At the PBEsol level, Mn8Ge [I4/mmm, tetragonal] (+1.6% biaxial strain in (001), no Poisson relaxation) shows a density of states within about 0.2 eV of the Fermi level of 1.229 states/eV per atom, an energy relative to the unstrained cell of 9.479 meV/atom and a mean in-plane stress, positive in tension of 8.520 GPa.

At the v2-sregTM level, LiTiZr2O6 [I4/m, tetragonal] (with the lattice vectors of LiTiPb2O6) shows a density of states within about 0.2 eV of the Fermi level of 0.321 states/eV per atom, a spin polarisation near the Fermi level of 55.72 % and a largest spin moment on one atom of 0.257 μB.